Computed values

EAM (force field) gives Ag2NiAl (P3m1, #156) (at 2.5 GPa) a volume of 15.3 A^3/atom.

DFT (PBE) predicts that NaLaTi2O6 (Amm2) has a volume of 12.0 A^3/atom.